{"compound": "KMoPO5Cl", "space_group": "P4/nmm", "system": "(100) surface, 6.4 Å film", "method": "DFT-PBEsol", "ionization potential [eV]": 4.7}
{"compound": "Mg2C3", "space_group": "C2/m", "system": "(100) surface, 14.0 Å film", "method": "DFT-HSE06", "calculated min. direct gap [eV]": 1.937}
{"compound": "Zr4TiZn", "space_group": "Cmmm", "system": "(010) surface, 12.9 Å film", "method": "DFT-r2SCAN", "average distance from each atom to its closest neighbor [Å]": 2.945, "slab thickness between the outermost nuclei [Å]": 10.45, "shortest interatomic distance [Å]": 2.891}
{"compound": "C1 Hf4 N5 Zr2", "space_group": "C2/m", "system": "P_N (site 2 of 3), 1/15 substitution", "method": "DFT-r2SCAN", "lattice parameter a [Å]": 5.650, "lattice constant b [Å]": 9.797, "lattice parameter c [Å]": 5.645, "doped-site bond distance d_avg, averaged over the 6 nearest neighbours [Å]": 2.436, "volume change per atom [%]": 2.964}
{"compound": "Hf1 O8 Ru1 W2", "space_group": "Cmm2", "method": "DFT-HSE06", "remark": "doubtful: it includes the strain energy of another functional's geometry", "ΔH_f [eV atom⁻¹]": -2.1}
{"compound": "Mo2 S8 Ta1 Zr1", "space_group": "P6̄m2", "system": "neutral V_Mo, supercell size: 36 atoms", "method": "DFT (LDA)", "electronic DOS in a window of about ±0.4 eV centered on the Fermi energy [states/eV per atom]": 0.343}
{"compound": "Sn3PtS5Te3", "space_group": "Cm", "method": "rVV10", "electronic DOS in a window of about ±0.4 eV centered on the Fermi energy [states/eV per atom]": 0.237}
{"compound": "Po1 Zn1", "space_group": "F4̄3m", "system": "(110) surface, 6.7 Å thick film", "method": "DFT-PBEsol", "ionization potential [eV]": 4.8}
{"compound": "Ag2 Co3 Ni1 Sb8", "space_group": "Cm", "method": "DFT-PBEsol", "ΔH_f [eV atom⁻¹]": -0.1}
{"compound": "As7 Ga1 In6", "space_group": "Cm", "system": "Pb_In (site 6 of 6), 1/18 substitution", "method": "DFT-HSE06", "calculated energy of the lowest unoccupied state relative to the highest occupied state [eV]": 0.000}
{"compound": "Sb3 Ti2 Zn1", "space_group": "P4̄m2", "system": "neutral V_Sb (5-fold site), supercell size: 24 atoms", "method": "DFT-r2SCAN", "average outward displacement of the defect's nearest neighbors [Å]": 0.123, "maximum atomic displacement in the host lattice [Å]": 0.169}
{"compound": "In5Ga2P6As", "space_group": "Cm", "system": "Cd substituting for In (site 1 of 5), 10% Cd", "method": "DFT-r2SCAN", "calculated max. energy gap near E_F [eV]": 1.088, "calculated energy of the lowest unoccupied state relative to the highest occupied state [eV]": 0.000}
{"compound": "Ti4Ru5Ga", "space_group": "P4/mmm", "system": "Si substituting for Ga, 1 in 4", "method": "DFT-HSE06", "electronic DOS in a window of about ±0.4 eV centered on the Fermi energy [states/eV per atom]": 0.153}
{"compound": "As1 Bi1 Ni1 O5", "space_group": "P1̄", "system": "neutral V_Bi, supercell size: 32 atoms", "method": "TM", "cell spin magnetic moment [Bohr magnetons]": 5.001, "max. atomic spin moment m_s [Bohr magnetons]": 1.519}
{"compound": "Mg1 Sn2 Y1", "space_group": "P4/mmm", "method": "r2SCAN+SOC", "electronic DOS in a window of about ±0.4 eV centered on the Fermi energy [states/eV per atom]": 0.461}
{"compound": "Ge1 Hf1 O4", "space_group": "P4/nbm", "system": "Ti_Hf, 1/8 substitution", "method": "DFT-HSE06", "substitution energy E_sub [eV]": 2.5}
{"compound": "Mg1 Pb7 Se8", "space_group": "C2/m", "method": "DFT-PBEsol", "ΔH_f [eV atom⁻¹]": -0.6}
{"compound": "AgInSeTe", "space_group": "R3m", "system": "I substituting for Te, 1 in 7", "method": "PET-OMat-S (machine-learned potential)", "substitution energy E_sub [eV]": -0.5}
{"compound": "Au1 K1 Se1", "space_group": "Cmcm", "method": "PET-OMAD-S (machine-learned potential)", "ΔH_f [eV atom⁻¹]": -0.7}
{"compound": "Hf₂AlN MAX phase", "space_group": "P6₃/mmc", "system": "(101̄0) surface, 13.7 Å thick film", "method": "DFT-PBEsol", "E_surf [J m-2]": 2.6}
{"compound": "MgHg2Zn2Te5", "space_group": "R3m", "system": "(11-20) surface, 8.9 Å film", "method": "HISS", "calculated min. direct gap [eV]": 2.302}
{"compound": "In3 Pd2", "space_group": "P4/mbm", "system": "(100) surface, 3.6 Å thick film", "method": "DFT-PBEsol", "E_surf [J m-2]": 1.1}
{"compound": "Al1 Ta1 Ti1", "space_group": "P6₃/mmc", "system": "(101̄0) surface, 7.9 Å thick film", "method": "PET-OMat-S (machine-learned potential)", "E_surf [J m-2]": 2.2}
{"compound": "PdCuZnAl", "space_group": "F-43m", "method": "PET-OMat-S (machine-learned potential)", "remark": "without LO-TO splitting", "ω_max(Γ) [cm-1]": 252}